Simulation summary

When Ba5As4 [Cmce] is calculated with r2SCAN+rVV10, the hole mass (along c) is 0.42 m_e, the hole mass (along b) is 0.77 m_e and the hole mass (along a) is 4.0 m_e.
When Rb2HAsO4·6H2O [Cc] is calculated with r2SCAN, the hole mass (at 3° from a) is 19 m_e, the hole mass (along b) is 20 m_e and the hole mass (at 3° from the normal to the ab plane) is 36 m_e.
We ran r2SCAN on Ga3AlN4 [Pm] and found that its hole mass (along b) is 1.1 m_e, its hole mass (along c) is 1.8 m_e and its hole mass (along a) is 2.2 m_e.
When K2NpSnS4 [P2/m] is calculated with r2SCAN+rVV10, the hole mass (at 7° from a) is 0.38 m_e, the hole mass (along b) is 1.2 m_e and the hole mass (at 7° from the normal to the ab plane) is 3.9 m_e.
When NaTaSiO5 [C2/c] is calculated with r2SCAN, the hole mass (normal to the bc plane) is 3.5 m_e, the hole mass (along b) is 5.5 m_e and the hole mass (along c) is 6.0 m_e.
When C20H19F [P-1] is calculated with r2SCAN+rVV10, the hole mass (at 18° from [101]) is 4.5 m_e, the hole mass (at 18° from b) is 18 m_e and the hole mass (at 23° from [1−1−1]) is 37 m_e.
When C18H20N2O4S2 [P-1] is calculated with r2SCAN+rVV10, the hole mass (at 3° from [11−1]) is 0.91 m_e, the hole mass (at 7° from [1−1−1]) is 3.6 m_e and the hole mass (at 15° from [101]) is 13 m_e.
We ran r2SCAN+rVV10 on CsGaGeSe3 [Cmcm] and found that its hole mass (along c) is 0.15 m_e, its hole mass (along a) is 0.55 m_e and its hole mass (along b) is 1.2 m_e.
When Rb3TbAc2Se6 [C2/m] is calculated with r2SCAN+rVV10, the hole mass (along a) is 0.87 m_e, the hole mass (along b) is 0.88 m_e and the hole mass (normal to the ab plane) is 3.4 m_e.
We ran r2SCAN+rVV10 on Rb3NaAu2As2 [Pm] and found that its hole mass (along b) is 2.1 m_e, its hole mass (at 9° from [101]) is 2.2 m_e and its hole mass (at 11° from [10−1]) is 5.6 m_e.
When distorted perovskite CaHfS3 is calculated with r2SCAN, the hole mass (along b) is 0.26 m_e, the hole mass (along c) is 0.86 m_e and the hole mass (along a) is 1.2 m_e.
When AgBi3O6 [P2_1/c] is calculated with r2SCAN, the hole mass (at 3° from the normal to the ab plane) is 2.7 m_e, the hole mass (along b) is 6.6 m_e and the hole mass (at 3° from a) is 7.4 m_e.
When CsTlPuO4 [Imma] is calculated with r2SCAN, the hole mass (along a) is 1.7 m_e.
When Mg4FeO5 [P-1] is calculated with r2SCAN+U, the hole mass (along a) is 1.8 m_e.
When VP3O9 [P2_12_12_1] is calculated with r2SCAN+U, the hole mass (along c) is 26 m_e.
We ran r2SCAN+rVV10 on C7H2Ag2O6 [C2/c] and found that its hole mass (at 29° from [10−1]) is 2.1 m_e, its hole mass (along b) is 2.8 m_e and its hole mass (at 23° from [101]) is 4.4 m_e.